{"compound": "monoclinic CaF6Zn2", "space_group": "C2/m", "system": "holes in the valence band", "method": "HSE06 with spin–orbit coupling", "thermopower at 600 K for a doping level of 1e+18 cm⁻³ [uV/K]": 813, "thermopower at 600 K for a doping level of 1e+19 cm⁻³ [uV/K]": 614, "thermopower at 600 K for a doping level of 1e+20 cm⁻³ [uV/K]": 416, "thermopower at 600 K for a doping level of 1e+21 cm⁻³ [uV/K]": 221}